DFT results

Formula & System & Method & Remark & Core-level S 2p3/2 binding energy (from the Fermi level, calibrated to one measured line) [eV] \\
\hline
bare C54-TiSi2(001) & S atom (bonded to H and C, and to Ti of the surface) of intact adsorbed BuSH, coverage 0.64 per nm² & r2SCAN ΔSCF on r2SCAN+rVV10 geometries & its lab check passed, but had no case like this; the thin slab distorts; the surface is metastable, as it has a lower form & 163.97 \\